Q: What does r²SCAN+rVV10 give for polar orthorhombic (Pca21) ZrO2 with In on 6.25% of the cation sites and compensating vacancies on 1.56% of the O sites (stress-free, one quasi-random Zr30In2O63 cell, uniform polarization reversal through the tetragonal structure)?
A: The volume per cation site (at the transition state) is 34.03 Å³ and the calculated band gap (at the transition state) is 3.91 eV.

Task: estimate the HSE06 result for the O$_{N}$–B$_{Al}$ center in wurtzite aluminum nitride (lowest formation energy configuration for each q) (remark: not checked against measurements).
Answer: transition level above the valence band top at a hydrostatic volume change of -1.5% (+1/0) 4.767 eV, transition level above the valence band top at a hydrostatic volume change of +1.5% (+1/0) 4.706 eV, transition level above the valence band top at -2% biaxial strain in the (001) plane (+1/0) 4.906 eV, transition level above the valence band top at +2% biaxial strain in the (001) plane (+1/0) 4.552 eV, transition level above the valence band top at -1% strain under uniaxial stress along [100] in the most favourable orientation (+1/0) 4.765 eV and transition level above the valence band top at +1% strain under uniaxial stress along [100] in the most favourable orientation (+1/0) 4.698 eV

Task: estimate the DD-r²SCAN result for P$_{O}$ in B1 magnesium oxide (μ$_{tot}$(q = +4) = 1 μB, μ$_{tot}$(q = +3) = 0 μB) (remark: it has rearranged away from the named sites; one charge is never the lowest (negative U); an unsure charge correction; such values missed their lab check).
Answer: relaxation energy (charge +4, from the geometry of charge +3) 1.30 eV, Huang Rhys factor (charge +4, from the geometry of charge +3) 19, effective phonon energy (charge +4, along the +4/+3 configuration coordinate) 60 meV, relaxation energy (charge +3, from the geometry of charge +4) 1.37 eV, Huang Rhys factor (charge +3, from the geometry of charge +4) 20 and effective phonon energy (charge +3, along the +4/+3 configuration coordinate) 61 meV

Task: estimate the HSE06 on r²SCAN geometries result for an In atom (bonded to 5 O; 2.93 Å from the defect) at interstitial H (charge +1; as a hydroxyl; nearest metals In at 2.7 Å, In at 2.8 Å, In at 2.9 Å, In at 2.9 Å and In at 3.0 Å) in non-crystalline In–Ga–Zn oxide with [In]:[Ga]:[Zn] = 2:3:1 (remark: such values missed their lab check, which had only other elements; a learned potential made the glass; the sign means little, as η is near 1).
Answer: quadrupole coupling C_Q of ¹¹⁵In -72 MHz

Task: estimate the rev-vdW-DF2 result for the reaction Al(C2H5)(Cp)* → Al(Cp)* + C2H5* on Al-terminated RuAl(100).
Answer: Al-C distance in the transition state (breaking bond) 2.40 Å, magnitude of the transition state's imaginary frequency (rigid slab) 77 cm-1, net Bader charge on the adsorbate in the transition state -0.87 e and zero-point correction to the forward barrier 0.01 eV

Q: What does r²SCAN+rVV10//rev-vdW-DF2 give for SiH$_{2}$F* dissociation to SiHF* + H* at the (111) surface of iridium (remark: the same calculation in rev-vdW-DF2 missed its lab check; the saddle is mainly another motion than the bond's breaking)?
A: The activation barrier from the adsorbed reactant is 0.01 eV.

Task: estimate the HSE06 on r²SCAN geometries result for a primary Si recoil in silicon (Fd$\bar{3}$m) (E$_{PKA}$ = 10.9 eV, single run, coordination 4 Si, 144-atom box, 0 K, recoil angle ≈3° to [$\bar{1}$$\bar{1}$$\bar{1}$] and 69° to a PKA-to-neighbor bond vector, impact parameter b = 2.0 Å for Si 4.0 Å ahead) (remark: not checked against measurements).
Answer: potential energy over the perfect crystal's (at the trajectory's highest frame) 10.12 eV

Task: estimate the ωB97M-V//r²SCAN+rVV10 result for Co(MeCp)2 adsorbed on α-cristobalite SiO2(101) with 4.9 single silanols per nm² (undissociated, 0.61 molecules/nm²) (remark: the same calculation in r2SCAN+rVV10 missed its lab check).
Answer: adsorption energy (negative if bound) -0.83 eV

Task: estimate the B2GP-PLYP-D3(BJ)//ωB97X-D3(BJ) result for the gas-phase dissociative electron attachment e⁻ + SnCl2(NEt2) → SnCl2 + NEt2⁻ (remark: not checked against measurements).
Answer: thermochemical threshold energy at 0 K 0.41 eV

Task: estimate the r²SCAN+rVV10 result for Hf$_{0.5}$Zr$_{0.5}$O$_{2}$ with the monoclinic P21/c structure, Mg acceptors on 3.12% of the cation sublattice, O-site vacancies (1.56%) providing charge compensation (film constrained in plane to the (111) net of the polar phase, biaxially strained by +3%, own lowest-energy orientation, alloy modeled by one Zr$_{16}$Hf$_{15}$MgO$_{63}$ SQS) (remark: not checked against measurements).
Answer: mean static permittivity (at fixed strain) 19.6, static permittivity normal to the film (at fixed strain, with its long axis at about 55° to the film's normal, its twofold axis at about 55° to the film's normal and the normal within its obtuse angle) 20.1, mean optical permittivity 4.78, lowest principal static permittivity (at fixed strain) 16.3, middle principal static permittivity (at fixed strain) 20.6 and highest principal static permittivity (at fixed strain) 22.0

Q: What does PBEsol on r²SCAN geometries give for Al$_{Hf}$ in hafnium nitride (Fm$\bar{3}$m) (remark: not checked against measurements)?
A: The solution energy (against bulk Al and bulk Hf) is 2.19 eV.

Q: What does a mean-field microkinetic model on r²SCAN+rVV10//rev-vdW-DF2 (worse than guessing on published processes) give for thermal ALD of WSi2 on Si-terminated tetragonal WSi2(112) from WOF4, then Si2H6 (doses: 10 Pa for 2 s then 100 Pa for 10 s, with 5 s purges) (remark: this model missed its lab check; some by-products' volatility is assumed; saturation is unsure, as dense layers rebuild the surface; no growth of WSi2, with solid SiO2 favoured; that may be false, as this functional puts deposition too far uphill)?
A: The net Si growth per cycle (100 °C) is 0.00 atoms/nm², the net W growth per cycle (100 °C) is 0.00 atoms/nm², the net Si growth per cycle (300 °C) is 0.00 atoms/nm², the net W growth per cycle (300 °C) is 0.00 atoms/nm², the net Si growth per cycle (400 °C) is 0.00 atoms/nm² and the net W growth per cycle (400 °C) is 0.00 atoms/nm².

Task: estimate the PBEsol on HSE06 geometries result for interstitial O next to interstitial O in monoclinic HfO2 (P21/c) (charge -1, spin 1/2, about C1 symmetry, nucleus: Hf with 7 O at 2.05 to 2.25 Å, 3.02 Å from the atom with the most spin) (remark: this charge is never the stable one; the isotropic part lacks core polarization).
Answer: isotropic ¹⁷⁷Hf hyperfine coupling a -9.26 MHz and axial ¹⁷⁷Hf hyperfine coupling b (A∥ = a + 2b) -0.29 MHz

Q: What does rev-vdW-DF2 give for SiH$_{2}$SiH$_{2}$(ads) on CoSi$_{2}$(110) with Co/Si termination (remark: this method missed its lab check)?
A: The formation energy (against SiH4(g) and H2(g)) is -1.90 eV.

Task: estimate the CCSD(T)//ωB97X-D3(BJ) result for the gas-phase dissociative electron attachment e⁻ + AlCl2(NHMe) → AlCl2 + NHMe⁻ (remark: not checked against measurements).
Answer: thermochemical threshold energy at 0 K 3.89 eV

Q: What does B2GP-PLYP-D3(BJ)//ωB97X-D3(BJ) give for the gas-phase dissociative electron attachment e⁻ + MoCp2Me → MoCpMe + Cp⁻ (remark: not checked against measurements)?
A: The thermochemical threshold energy at 0 K is 2.60 eV.

Q: What does DD-RSH-CAM give for Mn$_{i}$ in β-silicon nitride?
A: The distance from the Mn atom to its nearest neighbour, Si (charge -2) is 2.40 Å and the distance from the Mn atom to its nearest neighbour, Si (charge -3) is 2.41 Å.

Q: What does ωB97M-V/C-PCM//B3LYP-D4 give for the aqueous cleavage of the Si-O bond of Si(CH2Cl)(OH)2-OSiH3 (a cluster model of a low-k film or a silane's monolayer) by acid hydrolysis with H3O⁺ (3 additional explicit H₂O, etchant at 1 mol L⁻¹, associative reaction path) (remark: this method missed its lab check; the change with temperature is unreliable; probably too high, as the hydronium must stay beside the bond)?
A: The log10 of the Eyring rate per bond in s⁻¹ (80 °C, 1 mol/L of etchant) is -2.6 and the log10 of the Eyring rate per bond in s⁻¹ (160 °C, 1 mol/L of etchant) is -1.7.

Q: What does ωB97X-D3(BJ) give for gaseous OsI2 (name: osmium diiodide)?
A: The Hirshfeld charge on the Os atom is 0.22 e, the Hirshfeld charge on each I atom is -0.11 e, the Hirshfeld spin population on the Os atom is 3.40 and the Hirshfeld spin population on each I atom is 0.30.

Q: What does RPBE on r²SCAN+rVV10 geometries give for single Ni atom on free-standing monolayer 1H-MoSe$_{2}$ with a V_MoSe3 vacancy complex (one Mo and three neighbouring Se, cut from the upper face) (remark: the same calculation in r2SCAN+rVV10 missed its lab check; the top is a crossing of two electronic states)?
A: The energy relative to the free atom (at the transition state for passing through) is -4.36 eV and the energy relative to an adatom on the pristine sheet (at the transition state for passing through) is -2.10 eV.

Task: estimate the transition-state theory on r²SCAN+rVV10 (no better than guessing on published processes) result for the initial uptake of tricarbonyl(trimethylenemethane)ruthenium after the inhibitor acetylacetone (enol) (100 Pa; a full layer wherever it stays) on Mo(110) (clean) vs. a-SiO$_{2}$ (4.1 OH nm⁻²) (10 Pa precursor partial pressure) (remark: this method missed its lab check on sticking probabilities; first steps on ideal surfaces, not a film's selectivity; one patch of a glass that a learned potential made; the reference surface relaxed to a lower form; the slab has a lower form; this approach missed its lab check on selectivity; uptake on Mo(110) may be too high).
Answer: log10 of the uptake rate on Mo(110) over that on SiO2 (150 °C) -25.6

Q: What does one-shot HSE06 on r²SCAN+rVV10 orbitals and geometries give for a freestanding Hf$_{0.5}$Zr$_{0.5}$O$_{2}$ membrane with (010) faces and 6 cation layers, derived from the antipolar orthorhombic Pbca polymorph (indexed with a = 10.0 Å, b = 5.2 Å, c = 5.1 Å, alternating Hf/Zr planes, -3% in-plane biaxial strain, unpassivated) (remark: this method missed its lab check; the k-mesh can miss a band edge)?
A: The ionisation energy (from the bulk band edge, mean of both faces) is 8.89 eV.

Q: What does PBEsol at r²SCAN's lattice give for the H$_{i}$–In$_{Ga}$ center in wurtzite gallium nitride (P6$_{3}$mc) (charge state +1, Cs symmetry)?
A: The bond length H-N (at the defect) is 1.047 Å and the distance H···N (to the nearest acceptor that the defect's H faces) is 2.207 Å.

Task: estimate the r²SCAN+rVV10 result for the reaction Si-O + NH3 → Si-NH2 + H-O of one molecule with one Si-O bond in hybrid organosilica glass (SiCOH) with CH$_{2}$ substituted for one in four bridging oxygens (simulation cell Si$_{32}$C$_{16}$O$_{48}$H$_{32}$) (attack at the Si of one SiO2C2 unit, 1.64 Å bond taken as typical, leaving O shared by 2 Si with a bridging angle of 131°) (remark: this method missed its lab check on reaction energies; the glass is a bond-switching model; other bonds change too).
Answer: reaction energy (from the free gas and the empty glass, negative if favourable) 1.42 eV